When amorphous Ir72Ta18N10 (melt-quenched) is calculated with LDA on PBEsol geometries (remark: a learned potential made the glass), the Fermi-level density of states is 0.78 states/(eV atom).
When a free-standing 2.95 nm thick (001) film of NbAs (space group I41md) (20 atomic layers, unlike faces with the top one Nb-terminated) is calculated with PBEsol on rescaled r2SCAN geometries, the electronic density of states at the Fermi energy, N(E_F) is 0.308 states/(eV atom).